DFT results

PBEsol+U predicts that MgNi2O4 [I41/a] has an electronic permittivity of 10.5, an ionic permittivity of 3.59, a refractive index of 3.23, a birefringence of 0.168, a reflectance below the gap of 0.278 and an electronic polarisability of 12.7 Å³ per formula unit.

HSE06 predicts that Ba2GaLiS4 [P21/m] has an electronic permittivity of 4.58, a refractive index of 2.14, a birefringence of 0.027, a reflectance below the gap of 0.132 and an electronic polarisability of 25.7 Å³ per formula unit.

r2SCAN gives Ir2Sb2ScTa [Pmn21] an electronic permittivity of 15.1, an ionic permittivity of 6.26, a refractive index of 3.88, a birefringence of 0.006, a reflectance below the gap of 0.349 and an electronic polarisability of 24.0 Å³ per formula unit.

r2SCAN and r2SCAN+rVV10 gives CsDySiS4 [P212121] an electronic permittivity of 4.33, an ionic permittivity of 4.58, a refractive index of 2.08, a birefringence of 0.208, a reflectance below the gap of 0.123 and an electronic polarisability of 23.1 Å³ per formula unit.

r2SCAN+U and HSE06 gives Fe2Ge3Mn3O12 [Ia-3d] an electronic permittivity of 4.09, an ionic permittivity of 15.3, a refractive index of 2.02, a birefringence of 0.000, a reflectance below the gap of 0.114 and an electronic polarisability of 26.8 Å³ per formula unit. Measurements on Fe2Ge3Mn3O12 (Ia-3d) find a refractive index of 2.044 (at 589 nm).

r2SCAN predicts that Ca7Cl2H12 [P-6] has an electronic permittivity of 3.93, an ionic permittivity of 6.29, a refractive index of 1.98, a birefringence of 0.025, a reflectance below the gap of 0.108 and an electronic polarisability of 32.3 Å³ per formula unit.

HSE06 gives Ag3F6Y [R-3c] an electronic permittivity of 2.61, a refractive index of 1.62, a birefringence of 0.029, a reflectance below the gap of 0.056 and an electronic polarisability of 13.5 Å³ per formula unit.

r2SCAN and r2SCAN+rVV10 gives antimony phosphate [P21/m] an electronic permittivity of 3.50, an ionic permittivity of 12.8, a refractive index of 1.87, a birefringence of 0.165, a reflectance below the gap of 0.092 and an electronic polarisability of 8.77 Å³ per formula unit.

HSE06 gives BaTe3O8 [C2/c] an electronic permittivity of 3.76, a refractive index of 1.94, a birefringence of 0.224, a reflectance below the gap of 0.102 and an electronic polarisability of 21.8 Å³ per formula unit.

HSE06 gives AgMnO4V [Pnma] an electronic permittivity of 4.59, a refractive index of 2.14, a birefringence of 0.036, a reflectance below the gap of 0.132 and an electronic polarisability of 11.4 Å³ per formula unit.

HSE06 gives MgBeSi2P4 [I-4] an electronic permittivity of 7.99, a refractive index of 2.83, a birefringence of 0.040, a reflectance below the gap of 0.228 and an electronic polarisability of 25.1 Å³ per formula unit.

HSE06 gives MgAgAs-type ErNiSb an electronic permittivity of 15.0, a refractive index of 3.88, a birefringence of 0.000, a reflectance below the gap of 0.348 and an electronic polarisability of 12.1 Å³ per formula unit.

r2SCAN predicts that stibiocolumbite (NbO4Sb) has an electronic permittivity of 5.63, an ionic permittivity of 59.4, a refractive index of 2.37, a birefringence of 0.037, a reflectance below the gap of 0.166 and an electronic polarisability of 11.8 Å³ per formula unit. As measured, it has a refractive index of 2.3977 (stibiocolumbite, at 589 nm, least principal value, natural mineral, may contain Ta).

r2SCAN and HSE06 predicts that AlGd3O6 [Cmc21] has an electronic permittivity of 3.68, an ionic permittivity of 10.6, a refractive index of 1.92, a birefringence of 0.018, a reflectance below the gap of 0.099 and an electronic polarisability of 15.4 Å³ per formula unit.

r2SCAN gives B6O18SnSr7 [R-3] an electronic permittivity of 2.97, an ionic permittivity of 8.19, a refractive index of 1.72, a birefringence of 0.009, a reflectance below the gap of 0.071 and an electronic polarisability of 39.3 Å³ per formula unit.

r2SCAN and r2SCAN+rVV10 predicts that C12H6N2O4Pb [Pmn21] has an electronic permittivity of 3.71, an ionic permittivity of 3.40, a refractive index of 1.93, a birefringence of 0.609, a reflectance below the gap of 0.100 and an electronic polarisability of 29.1 Å³ per formula unit.